Computed values

crystal, space group, system, functional, remark, ΔH_f [eV/atom], experiment
Ca12BiP2Sb3O3, Fmm2, -, r2SCAN, doubtful: it includes the strain energy of another functional's geometry, -1.8, -
TiHfNbC3, P3m1, -, PBE+SOC, doubtful: it includes the strain energy of another functional's geometry, -0.8, -
TiNiGe2, Pmn21, -, PBE, doubtful: it includes the strain energy of another functional's geometry, -0.3, -
BaBiO2Cl, Cmcm, -, r2SCAN, -, -2.2, -
Al2SeS, P63mc, "two-dimensional (2D) nanosheet, 1-layer-thick film", PET-OMAD-S+D3(BJ) (machine-learned potential), -, -0.7, -
W2B (tungsten hemiboride), I4/mcm, -, PBEsol, doubtful: it includes the strain energy of another functional's geometry, -0.3, formation enthalpy -87 kJ/mol (single crystal)
NbWS4, C2/m, "two-dimensional (2D) nanosheet, 1-layer-thick film", PBE+D3(BJ), -, -0.9, -
PbSnSSe, R3m, -, r2SCAN+rVV10, -, -0.6, -
SnSi5Ge6, Cm, -, PBEsol, -, 0.0, -
1T-titanium(IV) selenide, -, -, PBE+D3(BJ), -, -1.1, -
HfV2H4, I41/a, -, r2SCAN, doubtful: it includes the strain energy of another functional's geometry, -0.4, -
GeSb2Se4, R3m, "two-dimensional (2D) nanosheet, 1-layer-thick film", LDA, -, -0.2, -